DFT results

* bare Si(100), with buckled dimers (p(2×2)) versus amorphous Al2O3 with 7.2 OH per nm², initial uptake of (tert-butyl)phosphine with no inhibitor, precursor at 10 Pa: transition-state theory on r²SCAN+rVV10 (no better than guessing on published processes) (remark: this method missed its lab check on sticking probabilities; first steps on ideal surfaces, not a film's selectivity; one patch of a glass that a learned potential made; the limits are for a further step that takes 1 s or no time; the slab has a lower form; this approach missed its lab check on selectivity; uptake on Al2O3 may be too low; uptake on bare Si may be too low) log10 relative uptake rate (bare Si vs. Al2O3, 400 °C, lower limit) 9.9, log10 relative uptake rate (bare Si vs. Al2O3, 500 °C, lower limit) 7.0, log10 relative uptake rate (bare Si vs. Al2O3, 600 °C, lower limit) 5.4, upper limit at 400 °C of log10(uptake rate on bare Si / uptake rate on Al2O3) 16.7, upper limit at 500 °C of log10(uptake rate on bare Si / uptake rate on Al2O3) 15.7, upper limit at 600 °C of log10(uptake rate on bare Si / uptake rate on Al2O3) 14.4